According to GGA-PBE, monoclinic Cr2Cs6O5 (Cm) (+0.5% [100] uniaxial strain) has a largest single-site spin moment (m_max) of 1.950 μ_B, a total energy per atom referenced to zero strain of 0.002 meV atom⁻¹ and a σ_uniaxial (tensile > 0) of 0.062 GPa. At the PW91+U level, NaFeO2 (C2/m) shows a largest single-site spin moment (m_max) of 4.176 μ_B. Experiment gives NaFeO2 (β, Pna21) an ordered moment of 4.2 μB (for Fe, 290 K).